iron nickel oxide (FeNiO$_2$) in P2/m by DFT-LDA -> largest single-site spin moment (m$_{max}$) 3.563 μB
Zr5SiN8 in R-3m, at 10 GPa by HSE06@PBE -> theoretical energy gap 1.89 eV
silver zinc gallium oxide (AgZn$_2$GaO$_4$) in P2/m, +2.4% strain applied along the [001] axis by GGA-PBEsol -> CBM effective mass 0.38 m₀
LaIrIn$_5$ intermetallic in P4/mmm, biaxial ε$_∥$ = +1.6%, (001) plane by GGA-PBEsol -> DOS within ~0.2 eV of E$_F$ 0.342 states/eV per atom, energy difference ΔE with respect to the unstrained lattice 4.957 meV/atom, average in-plane stress (tensile positive) 2.114 GPa
zinc tin oxide (ZnSn$_3$O$_4$) in P4mm by rev-vdW-DF2 -> mean atomic volume 17.7 Å3/atom
GeBiGaS4 in I-4m2, at 0.5 GPa by GGA-PBE -> ΔV/V -0.993 %
LuSi$_2$TaO$_8$ in I$\bar{4}$m2 by GGA-PBEsol -> theoretical density 6.924 g cm⁻³, mean nearest-neighbor separation 1.715 Å, unit-cell edge length a 6.613 Å, c-axis lattice parameter 5.923 Å, mean distance d$_{avg}$ of the 8 nearest atoms from the Lu site 2.250 Å
B2Al4PAs5 in Cm by GGA-PBEsol -> mean distance d$_{avg}$ of the 4 nearest atoms from the B site 2.143 Å
TaNbCN in P4/mmm, +4.5% strain along [001], no Poisson relaxation by GGA-PBEsol -> DOS within ~0.2 eV of E$_F$ 0.407 states/eV per atom, average electron speed at the Fermi level 7.955 10⁵ m/s
Ir$_2$NiCu intermetallic in P$\bar{6}$m2 by GGA-PBE -> average electron speed at the Fermi level 2.255 10⁵ m/s, spin polarization near E$_F$ -15.11 %, direction-averaged ω$_p$ 5.136 eV, bare in-plane plasma frequency ω$_p$,ab 5.881 eV, ω$_p$ ∥ c 3.155 eV, direction-averaged resistivity scaling figure of merit (ρ$_{0λ}$) 7.333 10⁻¹⁶ Ω m²
distrontium cuprate in Immm by AM05 -> DOS within ~0.2 eV of E$_F$ 0.117 states/eV per atom
CsCl-type ScCu by GGA-PBE -> DOS within ~0.2 eV of E$_F$ 0.691 states/eV per atom, average electron speed at the Fermi level 4.827 10⁵ m/s
Ru2Ni in C2/m, -1% biaxial strain in the (001) plane by GGA-PBE -> DOS within ~0.2 eV of E$_F$ 1.163 states/eV per atom
tantalum germanide (TaGe) in F$\bar{4}$3m by GGA-PBEsol -> mean atomic volume 24.3 Å3/atom
tantalum niobium titanium carbide (Ta$_3$Nb$_4$TiC$_4$) in P3m1 by MACE-MPA-0 (machine-learned potential) -> lowest zone-centre optic mode frequency (negative when imaginary) 36.83 1/cm
niobium cobalt germanide (NbCo$_6$Ge$_6$) in P6/mmm by GGA-PBEsol -> E$_{form}$ -0.33 eV per atom